## hydroxylated (101) face of α-cristobalite SiO2 with 4.9 OH nm⁻² present as single silanols, band of the Si-O stretch of O bonded to Mo and Si (mixed with the symmetric Mo-O stretch of O bonded to Mo; Mo-O stretch of O bonded to Mo and Si; one mode per cell) at the reacting site after the step O-SiMe3* + MoO2Cl2 → O-MoO2Cl* + SiMe3Cl (earlier: SiMe3(NMe2) binds at O-H and loses NMe2 as HNMe2), computational cell 1.6 nm² in area
r2SCAN+rVV10 results
remark: the product may have lower forms
average length of the bonds undergoing the stretching vibration: 1.631 angstrom
bond-parallel Cartesian force constant k∥ between the two bonded atoms: 20.7 eV/Å²
contrib. of named motion to band: 39 %